{"compound": "Co", "space_group": "P63/mmc", "system": "randomly placed interstitial C atoms, 6.2 per 100 lattice sites, begun with parallel moments", "method": "PBEsol", "typical distance from C to the nearest C [Å]": 3.14, "typical distance from C to the nearest Co [Å]": 1.82, "typical distance from Co to the nearest Co [Å]": 2.40}
{"compound": "cobalt disilicide", "space_group": "Fm-3m, no. 225", "system": "C randomly substituted for Si, c = 12.1/100 per lattice site, or 18% relative to Si sites only", "method": "PBEsol", "remark": "the lattice partly rebuilt itself on relaxing; not fully relaxed", "typical distance from C to the nearest C [Å]": 3.01, "typical distance from C to the nearest Co [Å]": 1.91, "typical distance from C to the nearest Si [Å]": 2.07, "typical distance from Co to the nearest Co [Å]": 2.78, "typical distance from Co to the nearest Si [Å]": 2.24, "typical distance from Si to the nearest Si [Å]": 2.49}